Calculated properties

reaction MoH2(NH3)Cp2* → MoH(NH3)Cp2* + H* on Mo/N-terminated β-Mo2N(001) by rev-vdW-DF2 (remark: the barrier may be far too high, as the path may not begin at the reactant's lowest pose) -> r(Mo···H) of the scissile bond in the transition structure 3.27 Å, magnitude of the imaginary frequency at the transition state in the rigid-slab approximation 300 1/cm, net Bader charge of the adsorbate at the transition state -1.71 e, E_ZPE(TS) − E_ZPE(IS) -0.02 eV